First-principles data

Task: estimate the LDA result for TaLa2NaS3O3 in Pc (remark: doubtful: it includes the strain energy of another functional's geometry).
Answer: excess enthalpy over a mechanical mixture of P21/c NaLa2TaO6 and P21/c NaLa2TaS6 43.98 meV/atom